Calculated properties

When a (110) film of NiZn (about 8 Å thick, with Fe for the outermost Zn) is calculated with DFT (PBEsol), the total magnetic moment per atom is 1.0 μB per atom.

When the neutral Va_Si defect (site 4 of 5) in Si5C (#12) (24-atom cell) is calculated with LAK, the DOS within ~0.4 eV of EF is 0.138 states/eV per atom.

When the Ag_Rh defect in RhCo3Si4 (#146) (under +1.6% of biaxial strain in the (0001) plane ({111} on the underlying cubic axes), 1 in 4) is calculated with DFT (PBE), the substitution energy E_sub is 3.2 eV.

We ran RPBE on Cs3Rb2Ca2As3 (#44) and found that its mh* (harmonic average over directions) is 0.684 m₀.

We ran r2SCAN meta-GGA on Nb substituting for Mo in W4Mo (R-3m) (1 in 7) and found that its DOS within ~0.4 eV of EF is 0.450 states/eV per atom.

We ran DFT (PBEsol) on the (010) surface plane of TaNbO5 (#11) (9.6 Å film) and found that its VBM depth below vacuum is 6.2 eV.

We ran DFT (PBEsol) on BaIr2P2 (#139) and found that its DOS within ~0.2 eV of EF is 0.516 states/eV per atom.

When the neutral Ta_Co defect (site 1 of 2) in TaCo2 (#166) (under +1% of biaxial strain in the (111) plane, 24-atom cell) is calculated with r2SCAN meta-GGA, the DOS within ~0.4 eV of EF is 1.243 states/eV per atom.